ZrGe2S3Se3 (Cm) / r²SCAN+D3(BJ) / average Ge-site bond length (6 nearest neighbors) 2.506 Å